Calculated properties

With HSE06-D3(BJ)//r²SCAN+rVV10, we obtain for the reaction O-H* + Ru(tmm)(CO)3 → O-Ru(CO)3(tmm·H)* (Ru(tmm)(CO)3 = tricarbonyl(trimethylenemethane)ruthenium) at a full inhibitor layer of butanethiol (bound by BuSH + OH* → C4H9S* + H2O; 5.2 per nm²) on amorphous InGaZnO₄ with 6.9 OH/nm² (1.16 nm² periodic slab model) (remark: not checked against measurements; from a constrained structure, not a true saddle; one patch of a glass that a learned potential made; the slab has a lower form) a transition-state energy (relative to the separated reactants) of 4.72 eV, an activation barrier (from the adsorbed state) of 5.25 eV and a shift of the transition-state energy by the inhibitor (inhibited less uninhibited surface, each at its best site) of 4.38 eV. With r²SCAN+rVV10, we obtain for the reaction O-MoCl4* + BEt3 → O-MoEtCl3* + BEt2Cl (ligand swap with a co-reactant; following O-H* + MoCl5 → O-MoCl4* + HCl; the grafted Mo is bonded to one O of the surface) on SiO₂(101) surface (α-cristobalite) bearing 4.9 OH/nm² as single silanols (1.63 nm² simulation cell) a length of the new Mo-C bond in the product of 2.12 Å.